{"formula": "Sr2HgBi", "sg": "#123", "xc": "r2SCAN+rVV10", "bulk modulus [GPa]": 35}